rock-salt SrO (Fm-3m), (110) surface, 5.4 Å film by GGA-PBEsol -> computed E_g (direct) 1.121 eV; vs measured: bulk SrO (NaCl structure, Fm-3m): smallest direct gap = 5.79 eV (2 K, at X)
SnHf2SiO8 (#47) by GGA-PBEsol (remark: doubtful: it includes the strain energy of another functional's geometry) -> E_f -2.71 eV atom⁻¹
CoCuAl2 (110) surface (#123), 12.2 Å slab by DFT-LDA (remark: doubtful: it includes the strain energy of another functional's geometry) -> specific surface energy 2.09 J m-2
PtNiAl2 (110) surface (#123), 10.5 Å slab by SevenNet-l3i5 (machine-learned potential) -> specific surface energy 1.25 J m-2
TaW2Mo (#35) by DFT-LDA -> electronic DOS in a window of about ±0.2 eV centered on the Fermi energy 0.391 states/eV per atom, mean magnitude of the group velocity on the Fermi surface 7.410 10⁵ m/s
AgInTe2 (#166), Mg_In defect, substituted fraction x = 1/7 by GGA-PBEsol -> substitutional energy -0.63 eV
Zr2Sn2S4TeSe3, two-dimensional crystal by GGA-PBE (remark: doubtful) -> work function 5.83 eV
Ni7PtGeSi3 (#6) by DFT-LDA -> electronic DOS in a window of about ±0.4 eV centered on the Fermi energy 0.398 states/eV per atom
NiGaS2Br2, two-dimensional crystal by DFT-LDA -> work function 5.80 eV
PdSn4 (001) surface (#68), 9.6 Å slab by GGA-PBE -> electronic DOS in a window of about ±0.2 eV centered on the Fermi energy 0.503 states/eV per atom
WMoO6 (#129), N_O defect (next to 1 W), substituted fraction x = 1/24 by GGA-PBEsol -> total magnetic moment per cell 1 μB, maximum local spin moment 0.421 μB
Y2ScAlGa4N8 (#12) by PET-MAD-S 1.6 (machine-learned potential) -> highest zone-center phonon frequency of the computed cell 731.5 cm-1, E_mix (ref. YScGa2N4 and YAlGa2N4, both R-3m) -0.734 meV/atom